{"compound": "monoclinic Cs4ZnH6", "space_group": "Cm", "method": "r2SCAN+rVV10 shifted to the HSE06 gap", "refractive index n for 589 nm light polarised at 4° to the c axis": 1.77, "real part of the refractive index for E ∥ b at 589 nm": 1.78, "index of refraction at 589 nm approximately perpendicular to the bc-plane": 1.81}
{"compound": "orthorhombic SrIrPt", "space_group": "Imma", "method": "r²SCAN", "L* (CIELAB colour)": 84, "colour parameter a*": 3, "CIELAB b* (+ yellow, − blue)": 4, "C* (CIELAB color)": 5}